First-principles data

K2TaNbO4 (space group P-6m2); r2SCAN; calculated bandgap: 1.25 eV
rhombohedral Cu$_4$Co$_3$RhO$_8$ (space group R$\bar{3}$m); r2SCAN+U; calculated bandgap: 1.35 eV
RaCeN2 (space group Cm), wavelength: 850, thickness: 1500, diameter: 20, bias: 2, gap: HSE06, bands: hse06; AMSET (on HSE06's bands); electron mobility in the photodiode: 82.1 cm² V⁻¹ s⁻¹; μ$_h$ (photodiode): 22.1 cm² V⁻¹ s⁻¹
monoclinic HgV$_2$O$_6$ (space group C2/m), gap: HSE06, wavelength: 193, period: 100, width: 30, height: 150; Meep, on r2SCAN with the gap of HSE06; wire-grid extinction ratio (ER) at λ = 193 nm: 39.9 dB; transmission of the wire grid at 193 nm: 26 %
cubic Y$_6$Al$_2$N (space group Fm$\bar{3}$m); PBEsol with the coupling to phonons; Sommerfeld coefficient: 19.39 mJ/(mol K²)
CdZnSiTe2Se2 (space group C2); r2SCAN; V/N: 28.3 Å3/atom
tetragonal ordered Hf$_{0.5}$Zr$_{0.5}$O$_2$ (space group I$\bar{4}$m2), temperature: 300, mass of: Hf, mass: 91.2; Boltzmann equation in r2SCAN, with Hf's mass set to 91.2; directionally averaged κ$_L$ at room temperature from the r2SCAN phonon BTE with one element's mass altered: 12.94 W/m·K; phonon thermal conductivity κ$_{ph}$ in the highest-κ direction at room temperature, from the Boltzmann equation with r2SCAN and a modified mass for one element: 15.50 W/m·K; lowest directional κ$_L$ at room temperature (r2SCAN, phonon BTE, mass of one element altered): 7.81 W/m·K; ratio of maximum to minimum directional lattice thermal conductivity at room temperature from the Boltzmann transport equation with r2SCAN and an altered atomic mass for one element: 1.98; isotopically pure average lattice thermal conductivity at room temperature (r2SCAN, BTE, one element's mass changed): 13.01 W/m·K; average frequency-normalised phonon broadening at room temperature from Boltzmann transport in r2SCAN with a modified mass for one element: 1.94 %
YMg4Zr4 (space group I4/mmm), spin-orbit: if heavy; r2SCAN; logarithmic average phonon frequency ω$_{log}$ in r2SCAN, including any spin-orbit correction: 11.2 meV; r2SCAN London penetration depth λ$_L$ in the clean limit, including any SOC correction: 73 nm; ξ$_0$ (clean limit, r2SCAN + any SOC correction): 91 nm; relative spread of the superconducting gap over the Fermi surface (r2SCAN, with any SOC correction): 87 %; λ⟨ω²⟩ (r2SCAN, with any SOC correction): 164 meV²